Simulation summary

Task: estimate the r2SCAN result for N4Ti3V (I4/mmm).
Answer: bulk modulus B 285 GPa

Task: estimate the r2SCAN result for O8P2Zn3 (P-1).
Answer: bulk modulus B 93 GPa